La2Cu2Au3 (C2/m) (on the lattice of La2Pd2Au3) was studied in DFT (LDA), where its mean density of states in a window of roughly ±0.2 eV centred on EF equals 0.648 states/eV per atom.
ScSbSTe2 (#44) was studied in DFT (r2SCAN), where its mean density of states in a window of roughly ±0.2 eV centred on EF equals 0.366 states/eV per atom.
Rh5PtNi4 (#156) (-3.6% strain along [0001], no Poisson relaxation) was studied in hybrid DFT (HSE06) (remark: doubtful), where its σ_uniaxial (tensile > 0) equals -14.30 GPa.
anti-CdCl2-type Cs2O was studied in MACE-MPA-0 (machine-learned potential), where its formation energy per atom equals -1.1 eV per atom. In experiments on it, the formation enthalpy is -82.1 kcal/mol, or -1.19 eV/atom (298 K).
C4H4As8 (P21/c) (at 12 GPa) was studied in DFT (r2SCAN), where its distance from hydrogen to the furthest atom in its first coordination sphere equals 1.083 Å and its ΔV/V0 equals -29.88 %.
Within DFT (r2SCAN), BaCuZn2 (Cmcm) (+1% biaxial strain in the (100) plane) is found to have a lattice constant a of 4.092 Å, a lattice parameter b of 11.88 Å, a lattice parameter c of 7.581 Å, a volumetric mass density of 5.979 g/cm³, a mean NN distance of 2.689 Å and a minimum first-shell coordination distance d_min of Ba of 3.193 Å.
V4ZnC2As (#187) was studied in DFT-PBEsol, where its mean density of states in a window of roughly ±0.2 eV centred on EF equals 0.527 states/eV per atom.
BaMoSe3 (#194) (3 GPa) was studied in MS1, where its total magnetic moment per atom equals 0.3 μB per atom.
Ir7GeSi6 (P4/mmm) was studied in DFT-PBEsol, where its mean density of states in a window of roughly ±0.4 eV centred on EF equals 0.469 states/eV per atom.
Within DFT (r2SCAN), L1₂-ordered Pt3Ag (+0.75% uniaxial strain parallel to [111]) (remark: doubtful) is found to have a mean density of states in a window of roughly ±0.2 eV centred on EF of 0.892 states/eV per atom.
Within hybrid DFT (HSE06), Ti2ReIr2CoAl2 (#115) is found to have a total magnetic moment per atom of 0.1 μB per atom.
Within DFT (r2SCAN), Al3Si5N9O (Pbcm) is found to have a formation energy per atom of -1.2 eV per atom.
Within SevenNet-0 (machine-learned potential), TaCoGe2 (P4/nmm) (on the lattice of HfCoGe2) is found to have a C44 of 60.05 GPa, a ν (Hill average) of 0.363, a longitudinal acoustic velocity (polycrystalline average) of 4.455 km/s, a transverse sound velocity vt of the polycrystalline aggregate of 2.068 km/s and a Debye temperature ΘD from the average sound velocity of 277.0 K.
AuS2Cl (#20) (+1% uniaxial strain parallel to [100]) was studied in PBEsol+D3, where its calculated minimum direct energy gap equals 1.320 eV.
BaNb5O8 (#83) was studied in PBEsol+DMFT, where its calculated energy band gap equals 0.0 eV.
Within HSE06@PBE, SrAlGeH (P3m1) (+2% biaxial strain in the (10-10) plane, other dimensions held) is found to have a calculated minimum direct energy gap of 1.625 eV.
ScVB2O6 (#148) was studied in PET-OMat-S (machine-learned potential), where its compression modulus equals 167 GPa.
Ti3MoCo2Si3 (#38) (biaxially strained by +1% in the (001) plane) was studied in hybrid DFT (HSE06), where its mean density of states in a window of roughly ±0.2 eV centred on EF equals 0.372 states/eV per atom, its strain energy equals 3.044 meV atom⁻¹ and its average in-plane stress (tensile positive) equals 3.578 GPa.
Within hybrid DFT (HSE06), HfPdNiAl (#216) is found to have a mean density of states in a window of roughly ±0.2 eV centred on EF of 0.505 states/eV per atom and a mean Fermi velocity ⟨vF⟩ of 5.103 10⁵ m/s.
YRuIr (#74) was studied in DFT (r2SCAN), where its lattice constant a equals 5.161 Å, its lattice parameter b equals 5.410 Å, its lattice parameter c equals 7.643 Å, its volumetric mass density equals 11.89 g/cm³ and its mean NN distance equals 2.771 Å.
Ba6Au3Sb2As (#15) was studied in DFT (r2SCAN), where its formation energy per atom equals -1.1 eV per atom.
Within DFT-PBEsol, MnFeCo4Ga2 (#160) (biaxially strained by +3.6% in the (11-20) plane) is found to have a (11-20) out-of-plane strain of -2.474 %.
MnFeCo3Ni3 (#12) was studied in DFT-PBEsol, where its lattice constant a equals 6.957 Å, its lattice parameter b equals 6.947 Å, its lattice parameter c equals 4.931 Å, its volumetric mass density equals 9.102 g/cm³ and its mean NN distance equals 2.458 Å.
ZrCu4Ga (#216) was studied in RPA@r2SCAN, where its formation energy per atom equals -0.1 eV per atom.